When a surface O atom (bonded to 3 Al; 1.3 Å below the adsorbate-free surface's top heavy atom) beside intact adsorbed acetic acid on bare a-Al2O3 surface (adsorbed at a surface density of 0.90 × 10¹⁴ per cm²) is calculated with r2SCAN on r2SCAN+rVV10 geometries (remark: one small patch, and a learned potential made the glass; at best metastable, as a reacted form is lower), the Bader charge of O (ground state) is -1.64 e and the Bader charge of O (with the core hole, counting its charge) is -0.92 e.